amorphous InGaZnO4, O atom (bonded to 1 In and 2 Ga; to 2 In and 2 Ga without the defect; 2.25 Å from the defect) at an O vacancy holding one H (charge +1; as H on metal; the missing O was bonded to 1 In and 2 Ga; nearest metals Ga at 1.9 Å, Ga at 2.1 Å, In at 2.3 Å, Zn at 2.8 Å and Zn at 3.1 Å) / r²SCAN (remark: such values missed their lab check; a learned potential made the glass; includes a lasting rearrangement of the glass) / ¹⁷O quadrupolar coupling constant C_Q 5.20 MHz / asymmetry parameter of the nuclear quadrupole interaction 0.26